Calculated properties

| crystal | space group | system | theory | remark | result |
|---|---|---|---|---|---|
| anatase (titanium dioxide) | - | Sn-on-Ti substitution, μ_tot(q = +1) = 1 μB, μ_tot(q = 0) = 0 μB | HSE06 | the host also self-traps holes; from an extrapolated curve; such barriers missed their lab check, and real ones can be far lower | hole capture barrier Eb (classical, CCD, initial charge state q = 0) 0.06 eV; hole capture barrier from Marcus theory (initial charge state 0) 0.07 eV |
| cassiterite (tin dioxide) | - | Si-on-Sn substitution, μ_tot(q = +1) = 1 μB, μ_tot(q = 0) = 0 μB | HISS | the carrier changes its orbital on the way; from an extrapolated curve; such barriers missed their lab check, and real ones can be far lower | hole capture barrier Eb (classical, CCD, initial charge state q = 0) 0.02 eV |
| cubic BN (boron nitride) | F-43m | vanadium-on-B substitution, μ_tot(q = +2) = 0 μB, μ_tot(q = +1) = 1 μB | r2SCAN | such barriers missed their lab check, and real ones can be far lower | hole capture barrier Eb (classical, CCD, initial charge state q = +1) 0.08 eV; hole capture barrier from Marcus theory (initial charge state +1) 0.08 eV |
| 3C-silicon carbide | F-43m | Fe-on-Si substitution, μ_tot(q = 0) = 4 μB, μ_tot(q = -1) = 5 μB | HISS | from an extrapolated curve; such barriers missed their lab check, and real ones can be far lower | hole capture barrier Eb (classical, CCD, initial charge state q = -1) 0.60 eV |
| wurtzite gallium nitride | P63mc | complex of an As-on-N substitution and a F-on-N substitution, μ_tot(q = +1) = 1 μB, μ_tot(q = 0) = 0 μB | HISS | one charge is never the lowest (negative U); such barriers missed their lab check, and real ones can be far lower | classical electron trapping barrier from configuration-coordinate potential energy curves, defect charge +1 before capture 0.06 eV; ΔEb for e⁻ capture (Marcus), initial charge state +1 0.06 eV; hole capture barrier from Marcus theory (initial charge state 0) 0.33 eV |
| rutile GeO2 | P42/mnm | vacancy of Ge, net spin 1 μB at charge -3 and 0 μB at charge -4 | HISS | from an extrapolated curve; such barriers missed their lab check, and real ones can be far lower | hole capture barrier Eb (classical, CCD, initial charge state q = -4) 0.29 eV |
| bixbyite indium oxide | - | complex of a Mo-on-In substitution and interstitial H, on In bonded to 6 O at 2.19 Å on average, magnetization 1 μB per cell at charge +3 and 2 μB per cell at charge +2 | HISS | the pair isn't bound at some charges; such barriers missed their lab check, and real ones can be far lower | classical electron trapping barrier from configuration-coordinate potential energy curves, defect charge +3 before capture 0.00 eV; ΔEb for e⁻ capture (Marcus), initial charge state +3 0.00 eV |
| HfZrO4 (HZO) | Pc | native O interstitial, μ_tot(q = 0) = 0 μB, μ_tot(q = -1) = 1 μB | r2SCAN | a lower electronic state was found; one charge is never the lowest (negative U); from an extrapolated curve; such barriers missed their lab check, and real ones can be far lower | classical electron trapping barrier from configuration-coordinate potential energy curves, defect charge 0 before capture 0.07 eV; ΔEb for e⁻ capture (Marcus), initial charge state 0 0.00 eV |
| hexagonal lanthanum oxide | P-3m1 | N-on-O substitution, total magnetic moment 0 μB for q = +7 and 1 μB for q = +6, metastable configuration at q = +6 | DD-r²SCAN | it has rearranged away from the named sites; one charge is never the lowest (negative U); an unsure charge correction; from an extrapolated curve; such barriers missed their lab check, and real ones can be far lower | classical electron trapping barrier from configuration-coordinate potential energy curves, defect charge +7 before capture 0.14 eV |
| α-alumina | - | interstitial Ta, total magnetic moment 1 μB for q = 0 and 2 μB for q = -1, metastable configuration at q = 0 | DD-r²SCAN | one charge is never the lowest (negative U); the spin is unsure; one vibration describes it poorly; the carrier changes its orbital on the way; from an extrapolated curve; such barriers missed their lab check, and real ones can be far lower | classical electron trapping barrier from configuration-coordinate potential energy curves, defect charge 0 before capture 0.19 eV; ΔEb for e⁻ capture (Marcus), initial charge state 0 0.05 eV |
| baddeleyite-type hafnium oxide | - | complex of a Ta-on-Hf substitution and interstitial H, μ_tot(q = 0) = 0 μB, μ_tot(q = -1) = 1 μB | HISS | from an extrapolated curve; such barriers missed their lab check, and real ones can be far lower | classical electron trapping barrier from configuration-coordinate potential energy curves, defect charge 0 before capture 0.00 eV |
| zircon-type hafnium silicate | - | B-on-Si substitution, μ_tot(q = +1) = 2 μB, μ_tot(q = 0) = 1 μB | HISS | the same atoms are lower as another defect; the carrier changes its orbital on the way; from an extrapolated curve; such barriers missed their lab check, and real ones can be far lower | hole capture barrier Eb (classical, CCD, initial charge state q = 0) 0.03 eV |